crystal  system  theory  remark  result
amorphous SiO2 with 4.1 OH per nm²  triisobutylaluminium adsorbed on a full inhibitor layer of (dimethylamino)trimethylsilane (bound by SiMe3(NMe2) + H* → SiC3H9* + C2H7N; 2.8 per nm²), less one molecule per cell,, 1.45 nm² cell, gas at 10 Pa  transition-state theory on optB88-vdW//r2SCAN+rVV10  not checked against measurements; one patch of a glass that a learned potential made; the slab has a lower form; with estimated vibrations  log10 of the equilibrium fractional coverage by the intact molecule, ignoring reactions (250 °C) -4.1
bare W(110)  MoO2Br2 adsorbed on a full inhibitor layer of butanethiol (bound by BuSH → C4H9S* + ½ H2; 6.1 per nm²), less one molecule per cell,, 1.48 nm² cell, gas at 10 Pa  transition-state theory on optB88-vdW//r2SCAN+rVV10  not checked against measurements; it binds more strongly between the inhibitors; the adsorbed precursor is ionized, so this holds only at about one per cell; the reference layer relaxed to a lower form; with estimated vibrations  log10 of the equilibrium fractional coverage by the intact molecule, ignoring reactions (400 °C) -5.6
Si(100)-2×1 fully covered by H–Si–Si–NH2 dimers with the same orientation along the row  methoxo(methyl)bis(methylcyclopentadienyl)hafnium adsorbed, 1.18 nm² cell, gas at 10 Pa  transition-state theory on HSE06-D3(BJ)//r2SCAN+rVV10  not checked against measurements; crowded by its periodic images  log10 of the equilibrium fractional coverage by the intact molecule, ignoring reactions (250 °C) -7.7
bare Ru(0001) surface  bis(acetylacetonato)dicarbonylruthenium adsorbed on a full inhibitor layer of bis(dimethylamino)dimethylsilane (bound by SiMe2(NMe2)2 → SiC6H17N2* + ½ H2; 1.9 per nm²), 1.57 nm² cell, gas at 10 Pa  transition-state theory on optB88-vdW//r2SCAN+rVV10  not checked against measurements; with estimated vibrations  log10 of the equilibrium fractional coverage by the intact molecule, ignoring reactions (250 °C) -6.4
bare Co(0001) surface  MoO2Cl2 adsorbed on a full inhibitor layer of butanal (bound by butanal → C4H7O* + ½ H2; 6.1 per nm²), less one molecule per cell,, 1.47 nm² cell, gas at 10 Pa  transition-state theory on rev-vdW-DF2//r2SCAN+rVV10  not checked against measurements; it binds more strongly between the inhibitors; the reference layer relaxed to a lower form; with estimated vibrations  log10 of the equilibrium fractional coverage by the intact molecule, ignoring reactions (400 °C) -10.5
product state of O-H* + MoO2Br2 → O-MoO2Br* + HBr on hydroxylated monoclinic ZrO2(-111) (4.5 bridging OH nm⁻²)  H2 adsorbed, 1.33 nm² cell, gas at 10 Pa  transition-state theory on rev-vdW-DF2//r2SCAN+rVV10  not checked against measurements  log10 of the equilibrium fractional coverage by the intact molecule, ignoring reactions (250 °C) -8.2
clean TiN(100) surface  WOCl4 adsorbed on a full inhibitor layer of butanethiol (bound by BuSH → C4H9S* + ½ H2; 5.6 per nm²), 1.78 nm² cell, gas at 10 Pa  transition-state theory on r2SCAN+rVV10  not checked against measurements; the adsorbed precursor is ionized, so this holds only at about one per cell; the reference layer relaxed to a lower form; with estimated vibrations  log10 of the equilibrium fractional coverage by the intact molecule, ignoring reactions (400 °C) -7.9
hydrogen-passivated Si0.5Ge0.5(100)-(2×1) surface with a single H on every dimer atom  (cyclopentadienyl)tris(dimethylamido)hafnium adsorbed, 1.22 nm² cell, gas at 10 Pa  transition-state theory on optB88-vdW//r2SCAN+rVV10  not checked against measurements; one random arrangement of the alloy  log10 of the equilibrium fractional coverage by the intact molecule, ignoring reactions (250 °C) -7.5